First-principles data

Formula	Symmetry	System	Theory	Remark	Result
Ag	-	Mn_Ag–V_Ag center, in the most stable geometry along its diffusion pathway	r²SCAN	a rival form or path lies close; the same calculation in PBEsol missed its lab check	minimum principal component of the elastic dipole tensor (positive = expansive) -4.5 eV; intermediate principal elastic dipole component (sign convention: positive = expansive) -4.3 eV; P_1 (elastic dipole principal values ordered P_1 ≥ P_2 ≥ P_3, positive for dilatation of the crystal) -4.3 eV
amorphous ternary oxide containing indium and gallium in a mole ratio of 2 to 1	-	metal with a share of the trapped electrons at interstitial H (charge -1; with two electrons trapped on metals)	LAK ΔSCF on r2SCAN geometries	not checked against measurements; a learned potential made the glass; some sites may ionize in a larger cell; some sites aren't minima in HSE06; some sites include a lasting rearrangement of the glass; most sites are probably less stable than at charge +1	1σ spread of the In 3d core-level binding-energy shift over 48 sites where that atom is In 0.28 eV
a parallel bilayer of WGe2N4 midway between AbBcBbA BcCaCcB and AbBcBbA CaAbAaC stacking	-	sites lettered from the bottom, anions in capitals	LDA	not checked against measurements	ΔE w.r.t. AbBcBbA BcCaCcB stacking 14.29 meV per unit cell; van der Waals gap (distance between facing atomic planes) 2.971 Å
gaseous Rh(NH2)(OAc)2	-	name: bis(acetato)(amido)rhodium	binary-encounter-Bethe (BEB) theory on G0W0 levels//ωB97X-D3(BJ)	not checked against measurements	total electron-impact ionization cross section at 70 eV 25.1 Å²; total electron-impact ionization cross section at 100 eV 25.1 Å²; total electron-impact ionization cross section at 200 eV 20.9 Å²; total electron-impact ionization cross section at 500 eV 12.8 Å²; total electron-impact ionization cross section at 1000 eV 7.90 Å²
SiH₂I on IrSi(011) (axes b < a < c), Si termination, precovered with 7.6 Si per nm²	-	slab cell with a surface area of 1.57 nm²	rev-vdW-DF2	-	shortest adsorbate-surface Si-Si bond length 2.33 Å; internal Si-H bond length of the adsorbate 1.49 Å; internal Si-I bond length of the adsorbate 2.51 Å
trivalent silicon center (three Si-Si back bonds) plus added oxygen near the (001) Si/Al₂O₃ boundary	-	top interface Al₂O₃/Si(001), no. 1, 0.9 Å on the Si side	HISS	one site in one model; the site was built around H, so may be tight; a lower structure may be missing; the passivant also bonds to other atoms; not checked against measurements	defect passivation energy with chemical potentials set by O₂ molecules (Fermi energy at Si midgap, negative if exothermic) -3.85 eV; passivation reaction energy (negative if exothermic) from H₂O, releasing H₂, Fermi level at mid-gap of Si -1.09 eV
reaction Mo(C6H6)2(g) + 3 SiH2Cl2(g) → MoSi2(s) + 2 C6H6(g) + SiCl2(g) + H2(g) + 4 HCl(g)	-	-	ωB97M-V with measured sublimation enthalpies and rev-vdW-DF2's formation energy of the solid	this method missed its lab check	heat of reaction at 298 K (ΔH) 0.78 eV
ordered inverse spinel Zn₂SnO₄	P4₁22, #91	Nᵢ defect, dopant-favourable growth limit, μ_N − μ_N(elemental) = -1.03 eV	r2SCAN with HSE06 band edges	a lower state may be missing; an unsure finite-size correction; not checked against measurements	defect formation energy ΔH_D,q (q = +3, E_F = E_V) 0.94 eV
freestanding ZrO₂ membrane with (011) faces and 8 cation layers, derived from the polar oIII polymorph (Pca2_1)	-	polar along c, each face carrying 3 HCl per 38 Å² surface cell	LDA on r2SCAN+rVV10 geometries	not checked against measurements; includes the effect of the field from its faces' net charge; it may have no barrier to the lower form; only metastable	slab energy in excess of the bulk crystal and free HCl at 0 K, divided by the total area of both surfaces -0.400 J/m²; formation energy relative to monoclinic P21/c bulk and gas-phase HCl at 0 K -78.1 meV per cation
Ruddlesden-Popper-type Sr₄Ti₃O₁₀ with calcium substituting for 1 of the strontium atoms in 2 formula units	-	stress-free, space group P1, the ideal Ruddlesden-Popper cell's axes a ≤ b, single domain at 0 K and fixed strain	PBEsol	the same calculation in r2SCAN+rVV10 missed its lab check; the cell is polar, so this may be a frozen ferroelectric's response	average static dielectric constant 214; ε_a(0) 373; ε_b(0) 226; static k value in the c direction 42.4
substitutionally Ce-doped MgZnO₂ (Pmc21), Ce_Mg on 3.12% of the Mg sites, 6.6×10²⁰ cm⁻³	-	ordered alloy, periodically repeated neutral dopants, lattice constants fixed at the undoped r2SCAN values, no SOC	r²SCAN	not checked against measurements	percentage contribution of cerium to the conduction band minimum (CBM) 2.3 %; spin splitting at the bottom of the conduction band (E_minority − E_majority) 0.010 eV
C	Fd-3m, #227	Be_C defect, charge 0, spin 1, about Cs symmetry, nucleus: C with 4 C at 1.54 Å, 4.45 Å from the atom with the most spin, mean of 2 alike	r2SCAN on HSE06 geometries	-	Voronoi spin population of the atom 0.019 electrons
Ta₂AlC	P6₃/mmc, #194	V_Al–N complex, N adjacent to 3 Al and 2 Ta	r²SCAN	-	N vibrational energy ħω (lowest of three modes, frozen host lattice) 69 meV; second-lowest of the three local vibrational mode energies of N (host atoms fixed) 71 meV; energy of the highest of the three local vibrational modes of N in a frozen host lattice 74 meV
MgO	-	N_O–Ti_Mg center, charge +2, spin 1/2, about C2v symmetry, nucleus: Ti with 5 O at 1.98 to 2.01 Å and 1 N at 2.00 Å, part of the defect, 2.0 Å from the atom with the most spin	DD-PBE0 on HSE06 geometries	transition-metal guests' couplings missed their lab check	isotropic hyperfine parameter a for ⁴⁷Ti 5.39 MHz; axial component of the ⁴⁷Ti hyperfine tensor, (A∥ − a_iso)/2 -0.20 MHz
gas-phase abstraction by H from Ir(N,N'-dimethylacetamidinate)(CO)₂, giving Ir(CH₃NC(CH₃)NCH₂)(CO)₂ + H₂	-	Me-amd: N,N'-dimethylacetamidinate	PW6B95-D3(BJ)//ωB97X-D3(BJ)	the same calculation in ωB97M-V missed its lab check on transition metals' reaction enthalpies	Δ_rH(298 K) -71.0 kJ mol⁻¹
Au at the coincidence interface of Cu(111) with Ta-terminated WC-type TaN(0001)	-	one solute atom per 0.66 nm², matched at 4:3 surface cells, rotated by 30°, TaN strained by -0.6% and -0.6%	r²SCAN	not checked against measurements; an idealized interface, with no sites tried inside the TaN; the host has moments that may be an artifact; the conductor would break within itself first	surface segregation energy, substitutional solute in bulk Cu to the TaN fracture surface, negative if bound -1.04 eV
Ru replacing Al at the coincidence-site interface joining the (111) face of Al₃Sc to a graphene bilayer	-	one solute atom in 0.87 nm², cells matched 3:16 at the surfaces, in-plane twist 30°, graphene strains 1.8% and 1.8%	r2SCAN+rVV10	the same calculation in r2SCAN missed its lab check; an idealized interface, with no sites tried inside the graphene; a lower, rearranged form isn't counted	solute-induced change in the work of separation per solute atom in the Rice-Wang model, solute on the Al₃Sc side after fracture (negative = embrittling) 0.03 eV; change in work of separation per unit area, solute on the Al₃Sc fracture surface 0.01 J/m²
a-InGaZnO (In:Ga:Zn = 4:1:1)	-	O atom (bonded to 4 In; 3.25 Å from the defect) at an O vacancy holding two H (charge 0; as two H on metals; the missing O was bonded to 3 In; nearest metals In at 2.1 Å, In at 2.2 Å, In at 2.2 Å, In at 3.0 Å and In at 3.4 Å)	r²SCAN	such values missed their lab check; a learned potential made the glass	NQCC C_Q for ¹⁷O -3.15 MHz; quadrupolar asymmetry parameter η_Q 0.71
3-atom Rh nanocluster on the Ge(100)-(2×1) surface whose dimer atoms are each terminated by one H	-	putative global minimum, including any reaction with the surface	rev-vdW-DF2	the same calculation in r2SCAN+rVV10 missed its lab check; an atom lies within the surface; includes the cost of raising sunken adatoms to the surface; it reacts with the surface, and a lower structure may well be missing	E_b = [n E_adatom/slab − E_cluster/slab − (n − 1) E_slab]/n 0.96 eV
gas-phase electron-impact dissociative ionization e + MnH(CO)₄ → Mn(CO)₄⁺ + H + 2e	-	-	CCSD(T)//ωB97X-D3(BJ)	not checked against measurements; some of this molecule's thresholds have a large triples correction; a ground state's spin is unsure	thermodynamic threshold (T = 0 K) 10.11 eV
clean Ru(0001)	-	C atom (bonded to H, N and 2 C; C-N 1.48 Å, C-C 1.52 to 1.53 Å) of intact adsorbed SiH3(NiPr2), at a coverage of 0.99/nm²	PBEsol ΔSCF on r2SCAN+rVV10 geometries	not checked against measurements; at best metastable, as a reacted form is lower	core-level C 1s binding-energy shift (relative to C bonded to H, N and 2 C in gaseous SiH3(NiPr2), 1.47, 1.53 and 1.53 Å from its heavy neighbours, after adding the adsorbate-free surface's work function) -0.95 eV
GaN(10-10), starting from the clean surface, with 2.0 N per nm² each exchanged for 3 Br	-	removal of one surface atom as GaBr3(g), 0.99 nm² slab cell	RPBE//r2SCAN+rVV10	not checked against measurements; an upper bound	E_rem, lowest value among the sites found, any ligands sourced from the surface 1.71 eV
Si vacancy near the interface of a HfO₂/SiO₂ stack on Si(001)	-	4-fold Si-coordinated site in Si, 4.4 Å away from interface 1, where the upper Si(001) face meets SiO₂	TASK	one site in one model; one charge is only metastable; the defect moves or rebonds away from this site; a nearby site is lower; a lower state of another sort isn't counted; not converged with the cell's size; a broken-symmetry spin state; the same calculation in HSE06 missed its lab check	defect level (+2/0) above E_V of silicon -0.08 eV
acid-hydrolytic breaking of the Si-H bond of Si(SiH₃)F₂-H by H₃O⁺ in water, a cluster representing silicon	-	plus 3 explicit H2O, etchant conc. 1 M, proceeding associatively	ωB97M-V/SMD//B3LYP-D4	this method missed its lab check; no saddle was found, so a constrained structure stands in for it; probably too high, as the hydronium must stay beside the bond	G(TS1) − G(separated reactants) for Si–O formation at 25 °C 53.4 kJ mol⁻¹